{"formula": "amorphous oxide with a metal composition of In:Ga:Zn = 10:1:1", "case": "O atom (bonded to 3 In and 1 Zn; 3.63 Å from the defect) at an O vacancy holding two H (charge +2; as one H on metal and a hydroxyl; the missing O was bonded to 2 In and 1 Ga; nearest metals Ga at 1.8 Å, In at 2.0 Å, In at 2.3 Å, In at 3.2 Å and In at 3.5 Å)", "xc": "r2SCAN", "remark": "not checked against measurements; a learned potential made the glass; without the cell's charged background, about 0.2 eV higher per unit of positive charge; with the core hole its sign may differ", "initial-state O 1s core-level binding energy shift relative to the O average in the defect-free film [eV]": -0.19, "O 1s BE shift (initial state only, same atom, defective minus pristine) [eV]": 0.06}
{"formula": "clean Si0.5Ge0.5(100)-p(2×2) with buckled dimers", "case": "surface Si atom (bonded to Si and 2 Ge, and to F of the adsorbate; 0.4 Å below the adsorbate-free surface's top heavy atom) beside reacted SF6 (split into F3S (on Ge), F (on Ge) and 2 × F (on Si)), surface coverage 0.82 nm⁻²", "xc": "HSE06 ΔSCF on r2SCAN+rVV10 geometries", "remark": "its lab check passed, but had no case like this; one random arrangement of the alloy; other products may be lower", "Si 2p3/2 binding energy (referenced to the vacuum level of the adsorbate-free surface, calibrated to one measured line) [eV]": 105.43, "EB(Si 2p3/2) − EB(substrate Si 2p3/2) [eV]": 1.20}
{"formula": "reaction AlH3(N(CH3)3)* → AlH3* + N(CH3)3* on Al-terminated γ-TiAl(110) precovered with 3.7 CH3CH(CH3)O per nm²", "case": "surface cell area 1.37 nm²", "xc": "harmonic transition-state theory on RPBE//rev-vdW-DF2", "remark": "the layer rearranges into a higher form than its reference, and a lower one may exist; it may split as it lands; the search may have missed a lower arrangement of the layer; the barrier may be far too high, as the top wasn't joined to the reactant; no saddle, as the path falls straight to the products; may be too fast, as any rise to the separated fragments isn't counted; the reactant is unbound in this method, so this means little", "base-10 logarithm of the forward reaction rate constant in s⁻¹ at 200 °C": 9.8, "base-10 logarithm of the forward reaction rate constant in s⁻¹ at 300 °C": 10.6, "base-10 logarithm of the forward reaction rate constant in s⁻¹ at 400 °C": 11.1}
{"formula": "F incorporated interstitially at a (101) twin boundary (TB) in MnP-type NiSi", "case": "segregant areal density 0.99 nm^-2", "xc": "LAK + Landauer transport", "remark": "the same calculation in r2SCAN missed its lab check on pure metals' clean boundaries; a lower structure may exist; may not be converged", "ΔRA relative to the clean boundary [fΩ m²]": 0.29}